DFT results

According to r2SCAN, As2 Co1 Hf1 Sc1 (space group R3m, No. 160) has an E_f of -1.05 eV/atom.
At the r2SCAN level, Co1 Eu2 N2 Rh1 (space group Pmmm, No. 47) shows an E_f of -0.77 eV/atom.
At the r2SCAN level, Ir2 Np1 Si2 (space group I4/mmm, No. 139) shows an E_f of -0.85 eV/atom.
At the PBEsol level, Sc2MgGe2 (space group P4/mbm) shows an E_f of -0.76 eV/atom.
At the r2SCAN+U level, Cu1 F4 Mn1 (space group P2_1/c, No. 14) shows an E_f of -2.39 eV/atom.
At the r2SCAN level, 15R-zinc sulphide (space group R3m, No. 160) shows an E_f of -0.98 eV/atom. In experiments on ZnS (sphalerite, F-43m), the formation enthalpy is -202.9 kJ/mol (298 K).
At the r2SCAN level, I5 Ni3 Te1 (space group P31m, No. 157) shows an E_f of -0.23 eV/atom.
At the r2SCAN+U level, Fe1 Ge1 La1 O6 Sr1 (space group Cm, No. 8) shows an E_f of -2.71 eV/atom.
At the r2SCANh level, F1 O3 V2 (space group Amm2, No. 38) shows an E_f of -2.92 eV/atom.
According to r2SCAN, Li3VS4 (space group I-42m) has an E_f of -1.17 eV/atom.
At the r2SCAN level, RuAl2 (space group Fddd) shows an E_f of -0.77 eV/atom.
At the r2SCAN level, Mg2Ag (space group Imma) shows an E_f of -0.12 eV/atom.
According to r2SCAN+rVV10, Ag1 Bi1 Si1 Te4 (space group I-4, No. 82) has an E_f of -0.01 eV/atom.
At the r2SCAN level, Ge1 Li1 Mn1 Ni1 (space group F-43m, No. 216) shows an E_f of -0.35 eV/atom.
According to r2SCAN, Tl3PS6 (space group C2) has an E_f of -0.34 eV/atom.
At the r2SCAN level, B3 H1 K1 (space group I4/mmm, No. 139) shows an E_f of -0.31 eV/atom.
According to r2SCAN+U, Cs2 F6 Mn1 Pb1 (space group R-3m, No. 166) has an E_f of -2.87 eV/atom.
At the r2SCAN+U level, Cr4 Na3 O12 (space group C2, No. 5) shows an E_f of -1.92 eV/atom.
At the r2SCAN level, Na3FeSnS5 (space group C222) shows an E_f of -0.87 eV/atom.
At the r2SCAN+rVV10 level, Br4 Cs2 I2 Sn1 (space group Imm2, No. 44) shows an E_f of -1.32 eV/atom.
At the r2SCAN level, Cs1 Nb1 O6 Te1 (space group Imma, No. 74) shows an E_f of -2.08 eV/atom.
At the r2SCAN+rVV10 level, Ba2PtI2 (space group Pnma) shows an E_f of -1.53 eV/atom.
According to r2SCAN+rVV10, Br6 In2 Ti1 (space group Fm-3m, No. 225) has an E_f of -1.09 eV/atom.
According to r2SCAN, CaB2O4 (calcium metaborate) (space group I-4, No. 82) has an E_f of -2.84 eV/atom. As measured, CaB2O4 (orthorhombic, Pbcn) has a formation enthalpy of -2031 kJ/mol, or -3.007 eV/atom.
According to r2SCAN, Cs1 Mg2 P3 Zn2 (space group Pmmm, No. 47) has an E_f of -0.64 eV/atom.
At the r2SCAN+U level, F10 Fe3 Ni2 (space group C2/m, No. 12) shows an E_f of -2.42 eV/atom.
According to r2SCAN+rVV10, Ag1 Au1 I2 (space group C2/m, No. 12) has an E_f of -0.13 eV/atom.
According to r2SCAN, Rh4 Si7 Y4 (space group Cmcm, No. 63) has an E_f of -1.03 eV/atom.
According to r2SCAN+U, Mn6 O9 Y2 (space group C2/m, No. 12) has an E_f of -2.50 eV/atom.
According to PBE, epsilon-ZrH2 (space group I4/mmm) has an E_f of -0.57 eV/atom. As measured, it has a formation enthalpy of -40.5 kcal/mol (298 K, decomposition pressures).
According to r2SCAN+U, Mo2O5 (molybdenum pentoxide) (space group C2/c, No. 15) has an E_f of -1.93 eV/atom.
According to r2SCAN, Ba1 Rh6 Sb4 (space group I4mm, No. 107) has an E_f of -0.38 eV/atom.